First-principles data

Task: estimate the rev-vdW-DF2//r2SCAN+rVV10 result for trimethylgallium adsorbed on a full inhibitor layer of butanethiol (bound by BuSH + OH* → C4H9S* + H2O; 3.3 per nm²) on amorphous HfO2 with 6.7 OH/nm² (cell footprint 1.19 nm²) (remark: not checked against measurements; one patch of a glass that a learned potential made).
Answer: non-dissociative adsorption energy (negative if bound) -0.83 eV

Q: What does r2SCAN+rVV10 give for HfCl4 adsorbed on a full inhibitor layer of p-toluidine (bound by toluidine → C7H8N* + ½ H2; 1.9 per nm²) on bare Ru(0001) (1.57 nm² cell) (remark: not checked against measurements)?
A: The non-dissociative adsorption energy (negative if bound) is -1.13 eV.

Q: What does rev-vdW-DF2//r2SCAN+rVV10 give for tricarbonyl(trimethylenemethane)ruthenium adsorbed on a full inhibitor layer of butanoic acid (bound by nPrCOOH → C4H7O2* + ½ H2; 5.6 per nm²) on pristine (100) surface of TiN (cell footprint 1.78 nm²) (remark: not checked against measurements; its electronic state is in doubt)?
A: The non-dissociative adsorption energy (negative if bound) is -0.37 eV.

Task: estimate the rev-vdW-DF2//r2SCAN+rVV10 result for tricarbonyl(trimethylenemethane)ruthenium adsorbed on a full inhibitor layer of butanethiol (bound by BuSH → C4H9S* + H*; 0.7 per nm²) on dried amorphous SiO2, with strained, exposed Si and 1.4 free OH per nm² (1.45 nm² cell) (remark: not checked against measurements; one patch of a glass that a learned potential made; the slab has a lower form).
Answer: non-dissociative adsorption energy (negative if bound) -0.57 eV

Q: What does optB88-vdW//r2SCAN+rVV10 give for diethylzinc adsorbed on a full inhibitor layer of butanethiol (bound by BuSH → C4H9S* + ½ H2; 5.9 per nm²) on bare Mo(110) slab (cell footprint 1.54 nm²) (remark: not checked against measurements)?
A: The non-dissociative adsorption energy (negative if bound) is -0.53 eV.

Task: estimate the rev-vdW-DF2//r2SCAN+rVV10 result for dichlorodimethylsilane adsorbed on bare Cu(111) slab (cell footprint 0.88 nm²) (remark: this method missed its lab check on desorption).
Answer: non-dissociative adsorption energy (negative if bound) -0.39 eV

Q: What does r2SCAN+rVV10 give for tricarbonyl(2,3-dimethylbutadiene)ruthenium adsorbed on H-terminated Si(110) (one H per top-layer Si atom) (cell footprint 1.25 nm²) (remark: not checked against measurements)?
A: The non-dissociative adsorption energy (negative if bound) is -0.46 eV.

Task: estimate the optB88-vdW//r2SCAN+rVV10 result for H2O adsorbed on a full inhibitor layer of pyridine (bound by pyridine → C5H4N* + H*; 2.0 per nm²) on amorphous MoO3 with 4.1 OH/nm² (model of the native oxide on Mo) (cell footprint 1.46 nm²) (remark: r2SCAN+rVV10 missed its lab check on layers' densities and losses; a structure isn't fully relaxed; its electronic state is in doubt; one patch of a glass that a learned potential made).
Answer: non-dissociative adsorption energy (negative if bound) -0.52 eV